Within DFT-r2SCAN, orthorhombic SnPt2 (Pnma) is found to have a K_0 of 174 GPa.
Within DFT-r2SCAN, ScPtGa (Pnma) is found to have a K_0 of 135 GPa.
cubic Sr2Ge (Fm-3m) was studied in DFT-r2SCAN, where its K_0 equals 30 GPa.
monoclinic Hg3Cu2S4 (C2/c) was studied in r²SCAN+rVV10, where its K_0 equals 49 GPa.
Within DFT-r2SCAN, Sc5ZrCo4 (P4/mmm) is found to have a K_0 of 86 GPa.
Within DFT (LDA), tetragonal ScAgSr2O4 (P4/mmm) is found to have a K_0 of 106 GPa.
Rb2Sn(SeO4)2 (R-3m) was studied in DFT-r2SCAN, where its K_0 equals 43 GPa.
monoclinic SnHgCu2Te2Se2 (C2) was studied in DFT-r2SCAN, where its K_0 equals 54 GPa.